Calculated properties

Lu2C3N6 (R32) by r²SCAN => elastic stiffness constant C44 28.03 GPa, isotropic Poisson ratio (VRH) 0.361, v_L (polycrystal) 5.184 km/s, shear sound speed (polycrystalline) 2.414 km/s, Debye temperature from elastic constants 326.4 K
trigonal Ru5Ni3 (P3m1) by SevenNet-l3i5 (machine-learned potential) => elastic stiffness constant C44 63.86 GPa, isotropic Poisson ratio (VRH) 0.341, v_L (polycrystal) 5.423 km/s, shear sound speed (polycrystalline) 2.664 km/s, Debye temperature from elastic constants 376.4 K
tetragonal BSi2P (I-42d) by SevenNet-l3i5 (machine-learned potential) => elastic stiffness constant C44 58.13 GPa, isotropic Poisson ratio (VRH) 0.296, empirical-model Hv 7.014 GPa, v_L (polycrystal) 7.874 km/s, shear sound speed (polycrystalline) 4.238 km/s, Debye temperature from elastic constants 562.3 K
hexagonal Na3Sr3P2Sb (P-62m) by MACE-MPA-0+D3(BJ) (machine-learned potential) => elastic stiffness constant C44 26.09 GPa, isotropic Poisson ratio (VRH) 0.234, v_L (polycrystal) 4.558 km/s, shear sound speed (polycrystalline) 2.686 km/s, Debye temperature from elastic constants 297.6 K
tetragonal V2CrCo (P4/mmm) by PET-OMat-S (machine-learned potential) => elastic stiffness constant C44 58.82 GPa, isotropic Poisson ratio (VRH) 0.345, v_L (polycrystal) 6.358 km/s, shear sound speed (polycrystalline) 3.093 km/s, Debye temperature from elastic constants 450.3 K
tetragonal Pt4PdNi5 (P4/mmm) by MACE-MPA-0 (machine-learned potential) => elastic stiffness constant C44 115.1 GPa, isotropic Poisson ratio (VRH) 0.328, v_L (polycrystal) 4.707 km/s, shear sound speed (polycrystalline) 2.383 km/s, Debye temperature from elastic constants 335.1 K
tetragonal TiPd4 (I4/m) by PET-MAD-S 1.6 (machine-learned potential) => elastic stiffness constant C44 84.63 GPa, isotropic Poisson ratio (VRH) 0.341, v_L (polycrystal) 4.750 km/s, shear sound speed (polycrystalline) 2.336 km/s, Debye temperature from elastic constants 316.7 K
TlCrVI6 (P312) by MACE-MPA-0 (machine-learned potential) => elastic stiffness constant C44 6.78 GPa, isotropic Poisson ratio (VRH) 0.282, v_L (polycrystal) 2.164 km/s, shear sound speed (polycrystalline) 1.192 km/s, Debye temperature from elastic constants 115.7 K
IrCoCu2Al6 (P3m1) by SevenNet-l3i5 (machine-learned potential) => elastic stiffness constant C44 37.47 GPa, isotropic Poisson ratio (VRH) 0.347
trigonal CoPdNi (P3m1) by EAM (force field) => elastic stiffness constant C44 45.14 GPa, isotropic Poisson ratio (VRH) 0.347
tetragonal Ta4Mn (I4/m) by MACE-MPA-0 (machine-learned potential) => elastic stiffness constant C44 70.16 GPa, isotropic Poisson ratio (VRH) 0.368, v_L (polycrystal) 4.596 km/s, shear sound speed (polycrystalline) 2.102 km/s, Debye temperature from elastic constants 276.2 K
trigonal CsKNaP (P-3m1) by PET-OMat-S (machine-learned potential) (remark: doubtful: it relaxed to a cell whose proportions differ from the given one's by over 8%) => elastic stiffness constant C44 4.06 GPa, isotropic Poisson ratio (VRH) 0.180, v_L (polycrystal) 2.420 km/s, shear sound speed (polycrystalline) 1.512 km/s, Debye temperature from elastic constants 146.1 K
tetragonal Y4Sb3Bi (I4/mmm) by MACE-MPA-0 (machine-learned potential) => elastic stiffness constant C44 23.43 GPa, highest zone-center phonon frequency of the computed cell 163.1 cm-1, isotropic Poisson ratio (VRH) 0.249, v_L (polycrystal) 4.025 km/s, shear sound speed (polycrystalline) 2.327 km/s, Debye temperature from elastic constants 246.0 K
tetragonal CaTi2Ir3 (P4/mmm) by PET-MAD-S 1.6 (machine-learned potential) => elastic stiffness constant C44 58.63 GPa, isotropic Poisson ratio (VRH) 0.301, v_L (polycrystal) 4.474 km/s, shear sound speed (polycrystalline) 2.386 km/s, Debye temperature from elastic constants 310.4 K
trigonal Zr3RuRh2 (P-3m1) by PET-OMAD-S (machine-learned potential) => elastic stiffness constant C44 26.57 GPa, isotropic Poisson ratio (VRH) 0.417, v_L (polycrystal) 4.763 km/s, shear sound speed (polycrystalline) 1.799 km/s, Debye temperature from elastic constants 235.9 K
trigonal Ni2Cu7 (P-31m) by EAM (force field) => elastic stiffness constant C44 47.06 GPa, isotropic Poisson ratio (VRH) 0.332, v_L (polycrystal) 5.007 km/s, shear sound speed (polycrystalline) 2.509 km/s, Debye temperature from elastic constants 368.9 K
tetragonal ordered Hf0.4Zr0.6N (I4/mmm) by PET-MAD-S 1.6 (machine-learned potential) => elastic stiffness constant C44 95.82 GPa, isotropic Poisson ratio (VRH) 0.246, v_L (polycrystal) 6.336 km/s, shear sound speed (polycrystalline) 3.679 km/s, Debye temperature from elastic constants 531.6 K
hexagonal Pt3Al2 (P63/mmc) by MEAM (force field) => elastic stiffness constant C44 59.23 GPa, isotropic Poisson ratio (VRH) 0.341, v_L (polycrystal) 4.526 km/s, shear sound speed (polycrystalline) 2.223 km/s, Debye temperature from elastic constants 292.7 K
Rb2ZrCl6 (I4/m) by HSE => elastic stiffness constant C44 1.83 GPa, isotropic Poisson ratio (VRH) 0.331, v_L (polycrystal) 2.027 km/s, shear sound speed (polycrystalline) 1.020 km/s, Debye temperature from elastic constants 107.8 K
trigonal HgZn2Te3 (P3m1) by Stillinger-Weber (force field) => elastic stiffness constant C44 15.03 GPa, isotropic Poisson ratio (VRH) 0.336, v_L (polycrystal) 3.338 km/s, shear sound speed (polycrystalline) 1.660 km/s, Debye temperature from elastic constants 178.4 K
BaPdO3 (P63mc) by r²SCAN => elastic stiffness constant C44 9.45 GPa, isotropic Poisson ratio (VRH) 0.330
rhombohedral KNa2Au3P2 (R-3m) by GGA-PBEsol => elastic stiffness constant C44 17.03 GPa, highest zone-center phonon frequency of the computed cell 358.5 cm-1, isotropic Poisson ratio (VRH) 0.323, v_L (polycrystal) 2.870 km/s, shear sound speed (polycrystalline) 1.467 km/s, Debye temperature from elastic constants 172.9 K
tetragonal MgGa2 (I4/mmm) by PET-OMat-S (machine-learned potential) => elastic stiffness constant C44 6.47 GPa, isotropic Poisson ratio (VRH) 0.443, v_L (polycrystal) 3.186 km/s, shear sound speed (polycrystalline) 1.021 km/s, Debye temperature from elastic constants 128.9 K
tetragonal Ti3Co2 (P4/mmm) by MEAM (force field) => elastic stiffness constant C44 100.8 GPa, isotropic Poisson ratio (VRH) 0.267, v_L (polycrystal) 6.440 km/s, shear sound speed (polycrystalline) 3.629 km/s, Debye temperature from elastic constants 505.0 K
rhombohedral MnFeNi2 (R3m) by r²SCAN (remark: doubtful) => elastic stiffness constant C44 67.13 GPa, isotropic Poisson ratio (VRH) 0.322, v_L (polycrystal) 5.624 km/s, shear sound speed (polycrystalline) 2.883 km/s, Debye temperature from elastic constants 422.4 K
tetragonal AuAgIn (P4/nmm) by MACE-MPA-0 (machine-learned potential) => elastic stiffness constant C44 20.71 GPa, isotropic Poisson ratio (VRH) 0.410
tetragonal FeCoZn (I4mm) by PET-OMat-S (machine-learned potential) => elastic stiffness constant C44 105.7 GPa, isotropic Poisson ratio (VRH) 0.335
rhombohedral FeRh4Si2 (R-3m) by PET-OMat-S (machine-learned potential) => elastic stiffness constant C44 91.23 GPa, isotropic Poisson ratio (VRH) 0.322, v_L (polycrystal) 5.818 km/s, shear sound speed (polycrystalline) 2.983 km/s, Debye temperature from elastic constants 413.6 K
rhombohedral Ni3Sn2 (R-3m) by SevenNet-l3i5 (machine-learned potential) => elastic stiffness constant C44 34.34 GPa, isotropic Poisson ratio (VRH) 0.352, v_L (polycrystal) 4.378 km/s, shear sound speed (polycrystalline) 2.090 km/s, Debye temperature from elastic constants 279.7 K
trigonal RbAu3Se2 (P-3m1) by r²SCAN => elastic stiffness constant C44 10.32 GPa, isotropic Poisson ratio (VRH) 0.324, v_L (polycrystal) 1.700 km/s, shear sound speed (polycrystalline) 0.868 km/s, Debye temperature from elastic constants 93.57 K
tetragonal Au3Ag2 (I4/mmm) by PET-OMat-S (machine-learned potential) => elastic stiffness constant C44 29.39 GPa, isotropic Poisson ratio (VRH) 0.417, v_L (polycrystal) 3.064 km/s, shear sound speed (polycrystalline) 1.156 km/s, Debye temperature from elastic constants 149.4 K
hexagonal Pd3Au3Ag (P63/m) by PET-OMat-S (machine-learned potential) => elastic stiffness constant C44 27.22 GPa, isotropic Poisson ratio (VRH) 0.382, v_L (polycrystal) 3.596 km/s, shear sound speed (polycrystalline) 1.574 km/s, Debye temperature from elastic constants 206.6 K